| formula | symmetry | case | theory | remark | result |
|---|---|---|---|---|---|
| VRu2Si | P4/mmm | - | PBEsol | doubtful | density of states within about 0.4 eV of the Fermi level 1.033 states/eV per atom; spin polarisation near the Fermi level 27.80 % |
| Ba2Au3Sn4As | P-4m2 | - | PBEsol | - | density of states within about 0.4 eV of the Fermi level 0.387 states/eV per atom |
| orthorhombic Ir3Co5Rh | Imm2 | - | PBEsol | doubtful | density of states within about 0.4 eV of the Fermi level 1.457 states/eV per atom; spin polarisation near the Fermi level -1.45 %; largest spin moment on one atom 0.950 μB; energy of mixing from RhCo8 and RhIr8 in the I4/mmm structure 16.50 meV/atom |
| triclinic Y5TeSe5 | P-1 | Kr_i^0, 33-site supercell | r2SCAN | - | density of states within about 0.4 eV of the Fermi level 0.330 states/eV per atom |